{"formula": "4H-SiC", "sg": "P63mc", "case": "Hg-for-Si substitution (Hg_Si), 4H polytype, charge 0, spin 1, on the hexagonal site of Si, about Cs symmetry, nucleus: Si with 4 C at 1.85 to 1.89 Å, 1.85 Å from the atom with the most spin, mean of 4 alike", "xc": "HSE06 hybrid DFT", "remark": "the isotropic part lacks core polarization", "Si-29 contact hyperfine constant [MHz]": 10.0, "silicon-29 dipolar hyperfine coupling constant (A∥ − A_iso)/2 [MHz]": -0.22}
{"formula": "diamond cubic Si", "sg": "Fd-3m", "case": "S on Si's site, charge +1, spin 1/2, about Td symmetry, nucleus: Si with 4 Si at 2.36 Å, 6.59 Å from the atom with the most spin, mean of 12 alike", "xc": "DD-PBE0 on HSE06 geometries", "remark": "the isotropic part lacks core polarization", "Si-29 contact hyperfine constant [MHz]": -3.43, "silicon-29 dipolar hyperfine coupling constant (A∥ − A_iso)/2 [MHz]": 0.01}
{"formula": "alpha-quartz SiO2", "case": "Hf-S pair (Hf_Si–S_O), charge +1, spin 1/2, about C1 symmetry, nucleus: Si with 3 O at 1.60 Å and 1 S at 2.13 Å, 2.13 Å from the atom with the most spin", "xc": "r²SCAN on HSE06 geometries", "remark": "the isotropic part lacks core polarization", "Si-29 contact hyperfine constant [MHz]": 28.4, "silicon-29 dipolar hyperfine coupling constant (A∥ − A_iso)/2 [MHz]": 0.66}
{"formula": "β-Si3N4", "sg": "P63/m", "case": "Rh at an interstitial site (Rh_i), charge +2, spin 1/2, about Ci symmetry, nucleus: Si with 4 N at 1.72 to 1.80 Å, 3.45 Å from the atom with the most spin, mean of 2 alike", "xc": "DD-PBE0 on HSE06 geometries", "remark": "the isotropic part lacks core polarization", "Si-29 contact hyperfine constant [MHz]": 1.20, "silicon-29 dipolar hyperfine coupling constant (A∥ − A_iso)/2 [MHz]": -0.30}
{"formula": "HfSiO4", "sg": "I41/amd", "case": "Al on Si's site next to P on Si's site, charge -1, spin 1/2, about C1 symmetry, nucleus: Si with 4 O at 1.62 to 1.63 Å, 5.5 Å from the atom with the most spin", "xc": "HSE06 hybrid DFT", "remark": "this charge is never the stable one; the isotropic part lacks core polarization", "Si-29 contact hyperfine constant [MHz]": -1.66, "silicon-29 dipolar hyperfine coupling constant (A∥ − A_iso)/2 [MHz]": -0.21}